First-principles data

| compound | space group | case | measured | method | result |
|---|---|---|---|---|---|
| InAlSb2 | R3m | As substituting for Sb (next to 3 Al and 1 In), 1 in 14 | - | PBE | calculated gap between filled and empty levels 0.129 eV |
| alpha-quartz SiO2 (0001) | - | 9.1-Å-thick slab | SiO2 (amorphous): electron affinity 0.9 eV (298 K) | HSEsol | electron affinity 4.4 eV |